Calculated properties

- Ru₆Ge₂Si (space group P-62m, #189): GGA-PBEsol formation energy -0.12 eV atom⁻¹